Lu2SnN (space group R-3m); DFT (PBEsol); C13 63.75 GPa; C33 214.3 GPa; C44 65.87 GPa; directionally averaged bare plasma frequency 4.200 eV; intraband plasma frequency ωp (E ∥ ab) 4.880 eV; ⟨ρλ⟩ (orientational average) 20.43 10⁻¹⁶ Ω m²
rhombohedral LiLaSTe (space group R3̄m); DFT (PBEsol); C13 30.41 GPa; C33 64.03 GPa; C44 23.48 GPa; Poisson's ratio (Hill) 0.306; longitudinal wave velocity of the polycrystalline aggregate 3.893 km s⁻¹; transverse elastic wave velocity in the polycrystal 2.058 km s⁻¹